compound  symmetry  system  functional  remark  result
Co2VSiGe  Cmcm, orthorhombic  -  HISS  doubtful: the cells may be in different spin or electronic states, so their differences needn't come from the stated change  density of states within about 0.4 eV of the Fermi energy 0.259 states/eV per atom; near-EF spin polarization -41.51 %; max. atomic spin moment ms 2.385 Bohr magnetons
Ta2MoPt  P4/mmm  -  r2SCAN meta-GGA  -  density of states within about 0.4 eV of the Fermi energy 0.753 states/eV per atom
Mn2Ga5  P4/mbm, tetragonal  Ti on the Mn site, 1 out of 12  r2SCAN meta-GGA  -  density of states within about 0.4 eV of the Fermi energy 0.379 states/eV per atom; near-EF spin polarization 2.57 %; cell spin magnetic moment 28.52 Bohr magnetons; max. atomic spin moment ms 3.103 Bohr magnetons
ZrNi2Si2  I4/mmm  Ga substituting for Si, 10% Ga  DFT (PBEsol)  -  density of states within about 0.4 eV of the Fermi energy 0.635 states/eV per atom
Y3Se2  R-3m, rhombohedral  neutral vacant Y site (6-fold site), periodic cell with 35 atoms  DFT (PBEsol)  -  density of states within about 0.4 eV of the Fermi energy 0.838 states/eV per atom
Pt8In2P  Cmmm, orthorhombic  Sn on the In site, 1 out of 6  r2SCAN meta-GGA  -  density of states within about 0.4 eV of the Fermi energy 0.389 states/eV per atom
epsilon-Ti2N  P42/mnm  Hf substituting for Ti, 12.5% Hf  DFT (PBEsol)  -  density of states within about 0.4 eV of the Fermi energy 0.500 states/eV per atom
Sc6SbS4  P21/m, monoclinic  Bi on the Sb site, 1 out of 4  r2SCAN meta-GGA  -  density of states within about 0.4 eV of the Fermi energy 0.583 states/eV per atom